Computed values

formula, symmetry, method, result
Ra2YbTaO6, Fm-3m, DFT-r2SCAN, average volume per atom 15.3 Å³ per atom
Ca2CuZn3Al4, P-4m2, DFT-r2SCAN, g(EF) 0.35 per eV per atom
CaZnSi, Pnma, DFT-r2SCAN, interband contribution to ε2 at 3 eV 20; interband contribution to ε2 at 5 eV 5.8
Th3Tl5, Cmcm, DFT-r2SCAN, "plasma frequency ωp 2.62 eV; root-mean-square Fermi velocity 3.72 ×10⁵ m/s; ρ0λ product 28.7 ×10⁻¹⁶ Ω m²; ħω_p,min 2.56 eV; Drude plasma energy (maximum over directions) 2.67 eV; resistivity scaling figure of merit ρλ for the best axis 28.2 ×10⁻¹⁶ Ω m²"
RbCoRu2O8, C2/m, r2SCAN+U, total magnetic moment per atom 0.00 μ_B/atom
LaAu9Ga3, C2/m, DFT-r2SCAN, real permittivity ε′ at 633 nm -13; ε2 at 633 nm 16
V5Ir, Cmmm, DFT-r2SCAN, theoretical Eg (with SOC) 0.00 eV
La4Sb2O, I4/mmm, r2SCAN+rVV10, "Sb 5p electron count per atom (filled states) 3.7; antimony 5p band centre (filled states only, Fermi level at zero) -2.64 eV; O 2p electron count per atom (filled states) 4.6; oxygen 2p band centre (filled states only, Fermi level at zero) -5.41 eV"